Simulation summary

Formula, Symmetry, Functional, Result
Sc3Au2Ga4, C2/m, r2SCAN+SOC, mean density of states in a window of roughly ±0.2 eV centred on EF 0.448 states/eV per atom
W3MoSe4Te4, Cm, DFT-r2SCAN, calculated band-gap energy 1.00 eV